Simulation summary

PBE run on Ti2WHfO8 (Cmm2) finished: magnetic moment = 0.16 μB/atom
LDA run on molysite (FeCl3) (R-3), +3% uniaxial strain along [11-20] (remark: not the ground state) finished: magnetic moment = 1.22 μB/atom
WC run on Mn5Nb5Si6 (P31m), at 6 GPa finished: magnetic moment = 0.47 μB/atom
LDA run on VMoSe3S (P3m1), at 1 GPa finished: magnetic moment = 0.06 μB/atom
PBE run on Ca5Mg4Co2 (Pbam) finished: magnetic moment = 0.00 μB/atom
r²SCAN run on CrCuSe2 (R-3m) finished: magnetic moment = 0.75 μB/atom
PBEsol run on CsCl-type RhMn, -1% biaxial strain in the (001) plane finished: magnetic moment = 2.01 μB/atom
r²SCAN run on AgPdPtCo (Pmmm) finished: magnetic moment = 0.69 μB/atom
LDA run on PtNi (R-3m), +1% biaxial strain in the (0001) plane finished: magnetic moment = 0.49 μB/atom; vs experimental value: unstrained PtNi (disordered, Fm-3m): saturation moment per atom = 0.25 μB (disordered, vibrating sample magnetometer)
PBE run on MnPtNi2 (R-3m) (remark: not the ground state) finished: magnetic moment = 1.06 μB/atom
rVV10 run on ZnCuO2 (P3m1) finished: magnetic moment = 0.00 μB/atom
PBEsol run on Ni3Fe2 (R-3m), +1.5% biaxial strain in the (0001) plane, other dimensions held finished: magnetic moment = 1.37 μB/atom; vs experimental value: unstrained Fe0.4Ni0.6 (alloy, Fm-3m): saturation moment per atom = 1.45 μB